Computed values

With revTPSS, we obtain for SnCdSb$_2$ (R3m, no. 160) (remark: doubtful: it includes the strain energy of another functional's geometry) an energy of formation of 0.07 eV/atom.

With DFT (LDA), we obtain for WC-type HfS (P-6m2) a volume of 16.3 Å³/atom.